DFT results

crystal; space group; system; theory; remark; result
iPrOH adsorbed on hydroxylated monoclinic HfO2(-111), with 2.3 terminal OH and 2.3 bridging OH per nm²; -; molecular adsorbate, areal density 0.76 nm⁻²; RPBE-D3//r²SCAN+rVV10; not checked against measurements; adsorption energy, negative when adsorption is favourable -1.25 eV
amorphous InGaZnO4 of low density (5.53 g/cm³); -; "Zn atom (bonded to 4 O; to 5 O without the defect; 2.13 Å from the defect) at an O vacancy (charge +2; the missing O was bonded to 1 In, 1 Ga and 1 Zn; nearest metals Ga at 2.0 Å, Zn at 2.1 Å, In at 2.3 Å, Ga at 2.6 Å and Ga at 3.3 Å)"; HSE06 on r²SCAN geometries; "such values missed their lab check; a learned potential made the glass; includes a lasting rearrangement of the glass"; nuclear quadrupole coupling constant C_Q of ⁶⁷Zn 18.2 MHz
H₂O adsorbed at the Si-terminated (011) face of MnP-structured RhSi, with axes b < a < c; -; -; detailed balance with unit sticking on rev-vdW-DF2; this method missed its lab check on binding energies; "log₁₀ of the desorption rate coefficient in s⁻¹ at 200 °C 9.1; log₁₀ of the desorption rate coefficient in s⁻¹ at 300 °C 10.1; log₁₀ of the desorption rate coefficient in s⁻¹ at 400 °C 10.8"
H-terminated Si₀.₅Ge₀.₅(100)-(2×1) (one H per dimer atom); -; "band of the bend of SiH bonded to three Ge (mixed with the bend of SiH bonded to two Ge and Si; 2 modes per cell) at the reacting site before the step Si-H* + Hf(NMe2)4 → Si-Hf(NMe2)3* + HNMe2, cell covering 1.2 square nanometres"; DFT (PBEsol); "not checked against measurements; one random arrangement of the alloy; rough, from few k-points"; infrared intensity per cell, sum of the two in-plane polarizations 710 km/mol
gaseous iPrOH; -; name: isopropanol; binary-encounter-Bethe (BEB) theory on Hartree-Fock orbitals with an ωB97M-V threshold; not checked against measurements; "total ionization cross section at an incident electron energy of 12 eV 0.151 Å²; total ionization cross section at an incident electron energy of 15 eV 0.684 Å²; total ionization cross section at an incident electron energy of 20 eV 2.63 Å²; total ionization cross section at an incident electron energy of 30 eV 5.85 Å²; total ionization cross section at an incident electron energy of 50 eV 8.81 Å²; total ionization cross section at an incident electron energy of 70 eV 9.62 Å²"
amorphous Al2O3 with 7.2 OH per nm²; -; "C atom (bonded to H, N and C; one of 2 alike) of intact adsorbed pyridine, coverage 0.90 per nm²"; r²SCAN+rVV10; "one small patch, and a learned potential made the glass; the surface is metastable, as it has a lower form"; "C–H bond length 1.09 Å; C–N bond length 1.34 Å; r(C-C) 1.38 Å; height relative to the topmost heavy atom of the surface before adsorption 0.9 Å"
CH3N(C)CH2CNCH3 adsorbed on Co(0001); -; -; RPBE//rev-vdW-DF2; the same calculation in rev-vdW-DF2 missed its lab check; ΔEf (vs. CH₄(g), NH₃(g), H₂(g)) 7.61 eV
isolated Mn⁰–Ta⁰ atom pair; -; lowest state found, referenced to the free atoms; scalar-relativistic ωB97M-V; "not checked against measurements; lacks spin-orbit coupling, which matters here"; "energy relative to the separated atoms at R = 1 Å 119.9 eV; energy relative to the separated atoms at R = 1.1 Å 69.38 eV; energy relative to the separated atoms at R = 1.2 Å 39.45 eV; energy relative to the separated atoms at R = 1.3 Å 21.73 eV; energy relative to the separated atoms at R = 1.4 Å 11.50 eV; energy relative to the separated atoms at R = 1.5 Å 5.887 eV"
polar orthorhombic (Pca21) HfO2 with uncompensated vacancies on 1.56% of the O sites; -; (111) film at 0% biaxial strain, Hf32O63 cell, single domain, axis 1 the long one and 3 along the polarization as counted from fluorite; DFT (r2SCAN); not checked against measurements; "33 component of the piezoelectric stress tensor e -1.37 C/m2; 31 component of the piezoelectric stress tensor e -1.70 C/m2; 32 component of the piezoelectric stress tensor e -1.42 C/m2; 15 component of the piezoelectric stress tensor e -0.26 C/m2; 24 component of the piezoelectric stress tensor e 0.63 C/m2"
4H-SiC; P6₃mc, no. 186; point defect Cl_{C}, C(h) site, total magnetization 1 μ_B (q = 0) and 0 μ_B (q = -1); DD-r²SCAN; such barriers missed their lab check, and real ones can be far lower; "classical e⁻ capture barrier (CCD curve crossing, q_initial = 0) 0.00 eV; Marcus barrier for electron capture in charge state 0 0.00 eV"
cubic Si; Fd-3m, no. 227; In solute atom at an Si lattice site, coherent TB on (111),, in the q = -1 charge state; r²SCAN (VASP); -; "Bader charge on In at the site closest to the fault plane 0.2 e; d_min(In–Si) at the site closest to the fault plane 2.515 Å; off-center displacement of In at the site closest to the fault plane 0.01 Å; Bader charge of In far from the fault 0.2 e; d_min(In–Si) far from the fault 2.511 Å; off-center displacement of In far from the fault 0.00 Å"
an isolated pair of neutral Zr and Au atoms; -; lowest electronic state found, the interaction energy over the bare nuclei's repulsion; scalar-relativistic r²SCAN; not checked against measurements; "screening function at an interatomic distance of 0.35 Å 0.0817; screening function at an interatomic distance of 0.4 Å 0.0643; screening function at an interatomic distance of 0.45 Å 0.0506; screening function at an interatomic distance of 0.5 Å 0.0399; screening function at an interatomic distance of 0.6 Å 0.0260; screening function at an interatomic distance of 0.7 Å 0.0176"
clean Mo(110); -; "reaction [C4H9S]* + AlEt3 → Et* + [C4H9S]AlEt2 (AlEt3 = triethylaluminium) at a full inhibitor layer of butanethiol (bound by BuSH → C4H9S* + ½ H2; 5.9 per nm²), less one molecule per cell,, 1.54 nm² supercell, gas pressure 10 Pa"; transition-state theory on r²SCAN+rVV10; "not checked against measurements; a higher saddle may lie on the way; from a constrained structure, not a true saddle; the top may be a constrained point on the way into the layer; with estimated vibrations"; "log10 of the attempt frequency for reaction from the adsorbed state in s⁻¹ at 250 °C 10.7; log10 of the rate constant from the adsorbed state in s⁻¹ at 250 °C -7.7"
gas-phase protolysis Co(acac)2 + HCOOH → Co(HCOO)(acac) + Hacac; -; Hacac: acetylacetone (enol), acac: acetylacetonate; transition-state theory with Eckart tunneling on PW6B95-D3(BJ)//ωB97X-D3(BJ); "the same calculation in ωB97M-V missed its lab check on rates; overstated, as the saddle lies below the reactants"; "log10 rate constant (cm3 molecule-1 s-1, 100 °C, high-P limit) -14.1; log10 rate constant (cm3 molecule-1 s-1, 200 °C, high-P limit) -14.1; log10 rate constant (cm3 molecule-1 s-1, 300 °C, high-P limit) -14.1; log10 rate constant (cm3 molecule-1 s-1, 400 °C, high-P limit) -14.2"
gas-phase reaction CuCp(PH3) → CuCp + PH3; -; -; a collision-limit estimate on ωB97M-V//PBE0-D3(BJ); not checked against measurements; "log10(k∞,max/s⁻¹) at 200 °C -0.1; log10(k∞,max/s⁻¹) at 300 °C 3.1; log10(k∞,max/s⁻¹) at 400 °C 5.3"
gas-phase dissociative electron attachment e⁻ + CMe2 → CMe⁻ + CH3; -; -; PBE0-D3(BJ)//ωB97X-D3(BJ); "not checked against measurements; a ground state's spin is unsure"; thermochemical threshold Eth(0 K) 2.92 eV